DFT results

Within r2SCAN, La2Cu4GaSi3 in P-4m2 is found to have a reflectance (450 nm) of 48 %, a reflectance (550 nm) of 49 %, a reflectance (633 nm) of 49 % and a reflectance (650 nm) of 49 %.
Cs₇O (cesium oxide) in P6̄m2 was studied in r2SCAN, where its reflectance (450 nm) equals 5 %, its reflectance (550 nm) equals 16 %, its reflectance (633 nm) equals 37 % and its reflectance (650 nm) equals 45 %.
Within r2SCAN, the Ca-Pd-Zn-Ga compound Ca₂Pd₂ZnGa in Ibam is found to have a reflectance (450 nm) of 54 %, a reflectance (550 nm) of 71 %, a reflectance (633 nm) of 75 % and a reflectance (650 nm) of 75 %.
the Mg-Zn-Ga compound Mg₆ZnGa in Amm2 was studied in r2SCAN, where its reflectance (450 nm) equals 88 %, its reflectance (550 nm) equals 87 %, its reflectance (633 nm) equals 86 % and its reflectance (650 nm) equals 86 %.
Within r2SCAN, DyNiGe₂ (dysprosium nickel germanide) in Cmcm is found to have a reflectance (450 nm) of 48 %, a reflectance (550 nm) of 47 %, a reflectance (633 nm) of 50 % and a reflectance (650 nm) of 50 %.
the Sc-Ir-Ga compound Sc₄IrGa₃ in P4/mmm was studied in r2SCAN, where its reflectance (450 nm) equals 55 %, its reflectance (550 nm) equals 56 %, its reflectance (633 nm) equals 57 % and its reflectance (650 nm) equals 58 %.
Ca₃Ga₄Si₂ (calcium gallium silicide) in C2/m was studied in r2SCAN, where its reflectance (450 nm) equals 51 %, its reflectance (550 nm) equals 47 %, its reflectance (633 nm) equals 47 % and its reflectance (650 nm) equals 47 %.
the W-Fe-Zn compound WFe₂Zn in Fm3̄m was studied in r2SCAN, where its reflectance (450 nm) equals 52 %, its reflectance (550 nm) equals 54 %, its reflectance (633 nm) equals 56 % and its reflectance (650 nm) equals 56 %.
the Ta-Mn-Pd compound Ta₅Mn₄Pd in P4/mmm was studied in r2SCAN, where its reflectance (450 nm) equals 57 %, its reflectance (550 nm) equals 57 %, its reflectance (633 nm) equals 55 % and its reflectance (650 nm) equals 55 %.
Within r2SCAN, YbMo2Al4 in I4/mmm is found to have a reflectance (450 nm) of 44 %, a reflectance (550 nm) of 50 %, a reflectance (633 nm) of 49 % and a reflectance (650 nm) of 49 %.
the Li-Rh compound LiRh₃ in Imm2 was studied in r2SCAN, where its reflectance (450 nm) equals 73 %, its reflectance (550 nm) equals 74 %, its reflectance (633 nm) equals 74 % and its reflectance (650 nm) equals 74 %.
CoTeSe2 in C2/m was studied in r2SCAN, where its reflectance (450 nm) equals 48 %, its reflectance (550 nm) equals 54 %, its reflectance (633 nm) equals 50 % and its reflectance (650 nm) equals 49 %.
the Y-Pd-Zn compound Y₂PdZn in P4/mmm was studied in r2SCAN, where its reflectance (450 nm) equals 36 %, its reflectance (550 nm) equals 45 %, its reflectance (633 nm) equals 58 % and its reflectance (650 nm) equals 59 %.
Within r2SCAN, BaLa2YRu in P4/mmm is found to have a reflectance (450 nm) of 55 %, a reflectance (550 nm) of 53 %, a reflectance (633 nm) of 49 % and a reflectance (650 nm) of 49 %.
Within r2SCAN, the Er-Ni-In compound ErNiIn in P6̄2m is found to have a reflectance (450 nm) of 48 %, a reflectance (550 nm) of 53 %, a reflectance (633 nm) of 50 % and a reflectance (650 nm) of 51 %.
CaYbNi4Ge2 in P-6m2 was studied in r2SCAN, where its reflectance (450 nm) equals 45 %, its reflectance (550 nm) equals 45 %, its reflectance (633 nm) equals 54 % and its reflectance (650 nm) equals 56 %.